DFT results

Crystal & System & Method & Remark & Result \\
\hline
borosilicate glass with four B for every 15 Si, containing one interstitial Rh atom & charge -1, Fermi level at mid-gap, mean over cells' lowest sites & HSE06 on r²SCAN geometries & not checked against measurements; the glass is a bond-switching model & incorporation energy relative to an isolated Rh atom 0.68 eV \\
(101) face of α-cristobalite (SiO$_2$) bearing 4.9 single silanols (≡Si–OH) per square nanometre & reaction O-SiMeCl2* + NH3 → O-SiMeCl(NH2)* + HCl (co-reactant's ligand exchange; following O-H* + SiMeCl3 → O-SiMeCl2* + HCl; the grafted Si is bonded to one O of the surface), 1.63 nm² cell & r²SCAN+rVV10 & this method missed its lab check on barriers & E$_a$ (from the adsorbed state) 0.70 eV; energy of the activated complex with the isolated reactants taken as zero -0.04 eV; reverse activation barrier from an intermediate 0.48 eV; maximum rise in energy from any state to a later one on the full reaction and desorption profile 0.89 eV \\
pristine β-Ga$_2$O$_3$(010) & band of the rock of CH3 bonded to N (mixed with the antisymmetric deformation of CH3 bonded to N; the highest in wavenumber of 3 such; one mode per cell) at the reacting site after the step SiMe3(NMe2) → SiMe3* + NMe2*, 1.4 nm² cell & rev-vdW-DF2 & not checked against measurements; the product may have lower forms & infrared intensity I$_⊥$ (per cell, field perpendicular to the surface plane) 0.6 km/mol \\
reaction Rh(hfac)(CO)2* → Rh(CO)2* + hfac* on Rh(211) precovered with 5.6 CH3 per nm² & 1.78 nm² cell, hfac: hexafluoroacetylacetonate & harmonic transition-state theory on optB88-vdW//rev-vdW-DF2 & the same calculation in rev-vdW-DF2 missed its lab check on clean surfaces' barriers; a lower path may have been missed; only an estimate, as no saddle converged; may be too fast, as any rise to the separated fragments isn't counted; DFT didn't follow the whole path & log10 k$_{fwd}$ (s⁻¹) at 200 °C 3.2; log10 k$_{fwd}$ (s⁻¹) at 300 °C 4.7; log10 k$_{fwd}$ (s⁻¹) at 400 °C 5.8; log10 of the reactive sticking coefficient at 300 °C, neglecting site blocking by the layer 0.0 \\